Calculated properties

With PBEsol on HSE06 geometries, we obtain for interstitial O in 4H-SiC (space group P63mc) (4H polytype, charge +1, spin 1/2, about Cs symmetry, nucleus: C with 4 Si at 1.85 to 1.90 Å, 2.78 Å from the atom with the most spin, mean of 2 alike) a ¹³C isotropic hyperfine parameter a_iso of 18.2 MHz, an anisotropic ¹³C HFC A_aniso (A∥ = A_iso + 2A_aniso) of 3.94 MHz and an atomic spin population (Voronoi partitioning) of 0.037 electrons.